Calculated properties

When C13H16N2O9 (space group P21) is calculated with r2SCAN+rVV10, the per-atom electron population of the occupied C(2p) states is 2.4, the DOS-weighted average of E − E_VBM over occupied C 2p states is -5.34 eV, the per-atom electron population of the occupied H(1s) states is 0.6, the DOS-weighted average of E − E_VBM over occupied H 1s states is -5.42 eV, the per-atom electron population of the occupied O(2p) states is 4.6 and the DOS-weighted average of E − E_VBM over occupied O 2p states is -3.52 eV.

We ran DFT-r2SCAN on Ti5 Zn6 Zr1 (space group Immm) and found that its shear modulus of elasticity is 51.8 GPa, its tensile modulus is 134 GPa, its Poisson coefficient is 0.30, its mass density is 6.33 g/cm^3, its incompressibility K is 111 GPa and its universal anisotropy is 3.7.

We ran DFT-r2SCAN on Al1 Pt1 Ti1 (space group P-62m) and found that its reflectance at 450 nm is 56 %, its reflectance at 550 nm is 56 %, its reflectance at 633 nm is 57 % and its reflectance at 650 nm is 58 %.

We ran DFT-r2SCAN on Rb1 S8 Sc5 (space group C2/m) and found that its atomic volume is 22.8 A^3/atom.

We ran DFT-r2SCAN on Ge1 Li2 Mo1 N4 (space group I-4) and found that its electron density-of-states effective mass is 0.64 m0, its conduction band effective density of states N_c at 300 K is 1.3e+19 cm⁻³, its energy distance from the lowest conduction band to the next is 1.45 eV, its effective mass (holes) is 2.3 m0, its hole DOS mass m_dh is 7.0 m0 and its valence band effective density of states N_v at 300 K is 4.6e+20 cm⁻³.

We ran r2SCAN+rVV10 on Ba1 Mn1 Se3 Zn1 (space group Cmcm) and found that its per-atom electron population of the occupied Se(4p) states is 5.2 and its DOS-weighted average of E − E_VBM over occupied Se 4p states is -2.52 eV.

When Br7 Ga1 Rb4 (space group C2) is calculated with r2SCAN+rVV10, the nearest-neighbour Ga–Br distance is 2.32 Å and the nearest-neighbour Rb–Br distance is 3.29 Å.

We ran DFT-r2SCAN on Cr2 Mn1 S2 Se2 (space group F-43m) and found that its per-atom electron population of the occupied S(3p) states is 4.8 and its DOS-weighted average of E − E_VBM over occupied S 3p states is -3.09 eV.